crystal & symmetry & case & functional & remark & result \\
\hline
TaMo8 & I4/mmm, #139 & Pb_Mo (next to 6 Mo and 2 Ta), substituted fraction x = 1/24 & DFT-PBEsol & - & substitution energy E_sub 2.50 eV \\
Cs2RbKCd4Sb4 & C2/m & - & PET-MAD-S 1.6 (machine-learned potential) & - & isotropic aggregate VS 1.856 km/s; elastic Debye temperature θD 181.1 K \\
IrAg2Zn5 & C2/m, #12 & neutral Zn_Ag, 32-atom host supercell, chemical potentials taken from the elemental phases & MACE-MPA-0 (machine-learned potential) & - & energy of formation 0.02 eV \\
WTiMo2S8 & Pmm2, #25 & neutral Va_S (next to 2 Mo and 1 W), 24 atoms per supercell & r²SCAN+D3(BJ)-ATM+SOC & - & density of states within about 0.4 eV of the Fermi energy 0.337 states/eV per atom \\
Pt6ZnSb & Fm-3m, #225 & neutral Va_Pt, 32-atom host supercell, chemical potentials taken from the elemental phases & r²SCAN+rVV10 & - & energy of formation 0.72 eV \\
La4Ir8Si3Ge5 & C2, #5 & - & DFT-PBEsol & - & volume per atom 17.9 Å³ per atom \\
AuIn2Sn2Sb (11-20) surface & R-3m, #166 & thickness t = 5.4 Å & hybrid DFT (HSE06) & doubtful: it includes the strain energy of another functional's geometry & surface energy σ 0.29 J/m2 \\
V3Mo2 & R-3m & (11-20) surface, 4.2 Å film & HISS & - & workfunction 4.49 eV \\
Ni2ZnAl2 (0001) surface & P-3m1, #164 & thickness t = 4.9 Å & hybrid DFT (HSE06) & doubtful & density of states within about 0.2 eV of the Fermi energy 0.384 states/eV per atom \\
Mg3RhAg2 (10-10) surface & P-3m1, #164 & thickness t = 3.9 Å & r²SCAN+D3(BJ)-ATM & - & surface energy σ 1.28 J/m2 \\
Ag2BiAlS4 & Pmn21, #31 & P_S (site 1 of 3), 6.25% P-doped & DFT (r2SCAN) & - & unit-cell edge length a 8.910 Å; unit-cell edge length b 6.741 Å; c-axis length 6.373 Å; doped-site bond distance d_avg, averaged over the 4 nearest neighbours 2.474 Å; lattice volume change on a per-atom basis 0.228 % \\
Ba2OsHO6 & Cm, #8 & neutral Va_O (site 5 of 5), 30 atoms per supercell & WC & not the ground state & total spin magnetic moment of the cell 3 μ_B; max. atomic spin moment ms 0.985 μ_B \\
YSnSe2O & Cmme & Lu substituting for Y, 1 in 6 & PET-OMat-S (machine-learned potential) & doubtful: it includes the strain energy of another functional's geometry & substitution energy E_sub 0.02 eV \\
HfRhNi2 & P4/mmm & neutral C interstitial, 32-atom cell & DFT (r2SCAN) & - & density of states within about 0.4 eV of the Fermi energy 0.581 states/eV per atom; total spin magnetic moment of the cell 0.000 μ_B; max. atomic spin moment ms 0.000 μ_B \\
Hf3Zr2SSe9 & Cm & - & r²SCAN+rVV10 & - & calculated direct band gap 0.864 eV \\
GaAlSeS & P3m1, #156 & neutral Va_S, 36-atom host supercell, chemical potentials taken from the elemental phases & rVV10 & - & energy of formation 4.03 eV \\
CrNi5 & P4/mmm, #123 & - & DFT (LDA) & - & total magnetic moment per atom 0.00 μB per atom \\
orthorhombic GdMnO3 & - & - & PBEsol+DMFT & not the ground state & largest screened d-shell local moment in the paramagnetic phase 3.826 μ_B; maximum short-time (τ = 0) d-shell moment 3.960 μ_B \\
Pb3S2Br2 & C2/m, #12 & - & hybrid DFT (HSE06) & - & calculated direct band gap 2.099 eV \\
CsKSiF6 & F-43m, #216 & - & DFT-PBEsol & - & conduction-band effective mass 0.54 m_0 \\
In3Ga3As2Sb4 & Pmm2, #25 & - & Hartree-Fock & - & calculated widest band gap in the vicinity of the Fermi level 5.317 eV; calculated energy gap between occupied and unoccupied states 5.317 eV \\
RuO2 & C2/m & (110) surface, 9.0 Å film & TM & doubtful: it includes the strain energy of another functional's geometry & surface energy σ 1.86 J/m2 \\
Ta12Ir3Rh & Fm-3, #202 & - & DFT (r2SCAN) & - & mass per unit volume 17.38 g/cc; average distance from each atom to its closest neighbor 2.647 Å; unit-cell edge length a 10.29 Å; mean separation ⟨d⟩ between iridium and its 12 closest neighbors 2.875 Å; mean separation ⟨d⟩ between rhodium and its 12 closest neighbors 2.879 Å \\
AgCu4 & P4/nmm, #129 & - & hybrid DFT (HSE06) & - & calculated energy band gap 0.00 eV \\
SnPt4Se10 & P-3m1, #164 & neutral Va_Se (site 4 of 5), 45 atoms per supercell & rVV10 & - & density of states within about 0.4 eV of the Fermi energy 0.301 states/eV per atom \\
orthorhombic BeSiN2 & - & W_Si, substituted fraction x = 1/16 & hybrid DFT (HSE06) & doubtful: two programs disagree under PBEsol & max. atomic spin moment ms 0.932 μ_B \\
Mg3RhPt2 & P-3m1, #164 & - & rev-vdW-DF2 & - & density of states within about 0.4 eV of the Fermi energy 0.253 states/eV per atom \\
L12 PtCu3 & - & Re_Pt, substituted fraction x = 1/8 & DFT-PBEsol & - & density of states within about 0.4 eV of the Fermi energy 0.556 states/eV per atom \\
CoPS3 & C2/m & sheet, 1 layer & DFT (LDA) & - & density of states within about 0.2 eV of the Fermi energy 0.475 states/eV per atom \\
TaWCr2 (110) surface & Fm-3m, #225 & thickness t = 4.3 Å & PBEsol+DMFT & - & largest screened d-shell local moment in the paramagnetic phase 0.500 μ_B; maximum short-time (τ = 0) d-shell moment 2.061 μ_B; quasiparticle mass renormalisation 1.355 \\
rhombohedral BaBiO3 & R-3 & (10-10) surface, 3.6 Å film & PET-MAD-S 1.6 (machine-learned potential) & - & surface energy σ 0.77 J/m2 \\
ScVO4 & Cmcm, #63 & Ti_V, substituted fraction x = 1/6 & r²SCAN+rVV10 & - & substitution energy E_sub 1.34 eV \\